First-principles data

[RPA, on RPBE's structures] B2 ScRu(110) slab: RPA adsorption energy of CO = -2.07 eV
[RPA, on RPBE's structures] Al5Ti3N8(01-12) slab (#166), sites: 2: RPA adsorption energy of CO = -0.34 eV
[RPA, on RPBE's structures] BaPdTl(100) slab (#57) (remark: relaxed again to a volume 8% larger than its try's): RPA adsorption energy of CO = -0.78 eV
[RPA, on RPBE's structures] Pd3In(111) slab (#221), sites: 1: RPA adsorption energy of CO = -1.42 eV
[RPA, on RPBE's structures] Ca5Pd6Ge6(110) slab (#229): RPA adsorption energy of CO = -1.52 eV
[RPA, on RPBE's structures] CaRu2P2 (I4/mmm), (001) surface: RPA adsorption energy of CO = -0.43 eV
[RPA, on RPBE's structures] HfTaN(001) slab (#129), sites: 2: RPA adsorption energy of CO = -0.57 eV
[RPA, on RPBE's structures] CaRuB(001) slab (#129): RPA adsorption energy of CO = -1.12 eV
[RPA, on RPBE's structures] Pt2NiGe (Fmmm), (111) surface: RPA adsorption energy of CO = -1.25 eV
[the study of adsorption in the RPA (on RPBE's orbitals and r2SCAN's structures)] Ag2HgSnTe3S (Cm), (010) surface, sites: 1: RPA adsorption energy of CO = -0.01 eV
[RPA, on RPBE's structures] CaCo2Si3(001) slab (#139), sites: 2: RPA adsorption energy of CO = -2.04 eV
[RPA, on RPBE's structures] Ca2Pt4Al3 (Cmce), (010) surface, sites: 2: RPA adsorption energy of CO = -1.02 eV